r2SCAN run on CoPt4Ni in P4/mmm finished: stiffness matrix element C13 = 189.0 GPa, stiffness matrix element C33 = 311.3 GPa, stiffness matrix element C44 = 113.6 GPa, largest on-site spin moment = 2.250 μB, Poisson's ratio (Voigt–Reuss–Hill average) = 0.320, longitudinal wave velocity of the polycrystalline aggregate = 4.584 km s⁻¹
PBEsol run on ScRh6Ga5 in No. 65 finished: near-Fermi-level density of states (DOS, window half-width ≈ 0.4 eV) = 0.365 states/eV per atom, GH = 76.60 GPa, Young's modulus (Voigt–Reuss–Hill average) = 204.2 GPa, Poisson's ratio (Voigt–Reuss–Hill average) = 0.333, longitudinal wave velocity of the polycrystalline aggregate = 5.485 km s⁻¹, transverse elastic wave velocity in the polycrystal = 2.746 km s⁻¹
HSE06 run on BeGeN2 in No. 33, (010) slab, 11.8 Å thick layer finished: electron affinity = 2.83 eV
r2SCAN run on PtNi7Ge5Si3 in No. 6, substitutional iron impurity at the nickel site (Fe_Ni) (site 2 of 7), 1 out of 14 finished: near-Fermi-level density of states (DOS, window half-width ≈ 0.4 eV) = 0.302 states/eV per atom